bare (010) surface of NiSi (space group Pnma, b < a and b < c), surface Si atom (bonded to 4 Ni and Si, and to Si of the adsorbate; 0.2 Å above the adsorbate-free surface's top heavy atom) beside reacted SiMe3Cl (split into C3H9Si (on Si) and Cl (on Si)), coverage 0.89 × 10¹⁴ cm⁻² by r2SCAN+rVV10 (remark: the thin slab distorts; the surface is metastable, as it has a lower form; other products may be lower) → smallest bonded Si–Ni distance 2.28 Å, maximum bond distance r$_{max}$(Si–Ni) 2.47 Å, interatomic distance between bonded Si atoms 2.48 Å, distance from Si to the bonded Si atom of the adsorbate 2.37 Å